PET-OMat-S (machine-learned potential) run on VGe2 in I4/mmm (remark: without LO-TO splitting) finished: highest-frequency Γ mode without LO–TO splitting = 223 cm^-1